With PET-OMAD-S (machine-learned potential), we obtain for CdBi<sub>2</sub> (#191) a formation energy from the elements of 0.06 eV per atom.
Calculations on GeSi<sub>3</sub>C<sub>4</sub> (#8) with r²SCAN yield a formation energy from the elements of 0.68 eV per atom.
With PBEsol, we obtain for ZrTiMoN3 (P3m1) a formation energy from the elements of -1.36 eV per atom.
Calculations on K3NaLi4S4 (P-43m) with WC (remark: doubtful: it includes the strain energy of another functional's geometry) yield a formation energy from the elements of -1.02 eV per atom.
Calculations on TaNb<sub>5</sub>Mo<sub>6</sub>Al<sub>4</sub> (#5) with PBE yield a formation energy from the elements of -0.23 eV per atom.
Calculations on Hg2Cd2S3Se (P3m1) with PET-OMat-S (machine-learned potential) yield a formation energy from the elements of -0.38 eV per atom.
Calculations on Pt2SSe3 (C2/m) with optB88-vdW (remark: doubtful: it relaxed to a cell whose proportions differ from the given one's by over 8%) yield a formation energy from the elements of -0.40 eV per atom.
Calculations on Pb<sub>6</sub>Se<sub>5</sub>Te (#187) with PET-OMat-S (machine-learned potential) yield a formation energy from the elements of -0.46 eV per atom.
With PBE, we obtain for CrVIrC2 (Pnnm) a formation energy from the elements of 0.18 eV per atom.
Calculations on CaMn<sub>2</sub>Ge<sub>2</sub> (#139) with MACE-MPA-0 (machine-learned potential) yield a formation energy from the elements of -0.38 eV per atom.
Calculations on K<sub>2</sub>IBr (#123) with SevenNet-0 (machine-learned potential) yield a formation energy from the elements of -1.68 eV per atom.
With rev-vdW-DF2, we obtain for MgZnO<sub>2</sub> (#166) a formation energy from the elements of -2.09 eV per atom.